## Ca5In2Sb (space group #140)
r2SCAN results
Ca-3d N(EF) per eV per Ca atom: 0.48
In-5s N(EF) per eV per In atom: 0.016
In-5p N(EF) per eV per In atom: 1.12
Sb-5s N(EF) per eV per Sb atom: 0.010
Sb-5p N(EF) per eV per Sb atom: 0.22

## BiCrS2 (space group #13)
r2SCAN results
Bi-6s N(EF) per eV per Bi atom: 0.031
Bi-6p N(EF) per eV per Bi atom: 0.36
Cr-3d N(EF) per eV per Cr atom: 0.031
S-3p N(EF) per eV per S atom: 0.018

## Ba6RhP (space group #148)
r2SCAN results
Ba-5d N(EF) per eV per Ba atom: 0.47
Rh-4d N(EF) per eV per Rh atom: 0.071
P-3p N(EF) per eV per P atom: 0.19

## Ba6IrO2 (space group C2/m)
r2SCAN+rVV10 results
Ba-5d N(EF) per eV per Ba atom: 0.46
Ir-5d N(EF) per eV per Ir atom: 0.079
O-2p N(EF) per eV per O atom: 0.034

## Sr2CaZn (space group #99)
r2SCAN results
Sr-4d N(EF) per eV per Sr atom: 0.46
Ca-3d N(EF) per eV per Ca atom: 0.52
Zn-3d N(EF) per eV per Zn atom: 0.004

## Ba8N2S (space group #12)
r2SCAN+rVV10 results
Ba-5d N(EF) per eV per Ba atom: 0.17
N-2p N(EF) per eV per N atom: 0.019
S-3p N(EF) per eV per S atom: 0.014

## CoPd3Pt4 (space group I4/mmm)
r2SCAN results
Co-3d N(EF) per eV per Co atom: 0.69
Pd-4d N(EF) per eV per Pd atom: 0.74
Pt-5d N(EF) per eV per Pt atom: 0.89

## Y2Cr2Ni15 (space group R-3m)
r2SCAN results
Y-4d N(EF) per eV per Y atom: 0.27
Cr-3d N(EF) per eV per Cr atom: 0.84
Ni-3d N(EF) per eV per Ni atom: 0.96